Within r2SCAN, C substituting for Si at the coincidence interface of B20 CoSi(001) with Ti-terminated TiN(111) (solute in place of Si, 0.3 Å away from the interface plane, areal density one solute per 1.15 nm², 6:15 cell matching, rotation angle 0°, TiN in-plane strains of 1.5% and -2.4%) (remark: not checked against measurements; an idealized interface, with no sites tried inside the TiN; r2SCAN probably overstates its magnetism; may not be fully relaxed; the host has moments that may be an artifact; the interface was relaxed in a higher electronic state) is found to have a segregation energy relative to a substitutional site in bulk CoSi (negative = favorable segregation) of -1.88 eV.